Within DFT (r2SCAN), Cu4NiPt3Sc4Sn4 [P-43m, cubic] (under biaxial strain of +1% in the (001) plane) is found to have a density of states within about 0.4 eV of the Fermi level of 0.333 states/eV per atom and a mean in-plane stress, positive in tension of 0.302 GPa.